Task: estimate the DFT-r2SCAN result for ScIrIn [P-62m].
Answer: quadrupole coupling size (In) 187 MHz and highest NQR line (In) 30.1 MHz

Task: estimate the DFT-r2SCAN result for VTi₆Sb [Amm2, orthorhombic].
Answer: quadrupole coupling size (Sb) 41.5 MHz and highest NQR line (Sb) 11.5 MHz

Task: estimate the DFT-r2SCAN result for indium titanate [Cmcm, orthorhombic].
Answer: quadrupole coupling size (Ti) 22.0 MHz and highest NQR line (Ti) 4.63 MHz

Q: What does DFT-r2SCAN give for TaMoSi [P-62m]?
A: The quadrupole coupling size (Mo) is 2.25 MHz and the highest NQR line (Mo) is 0.615 MHz.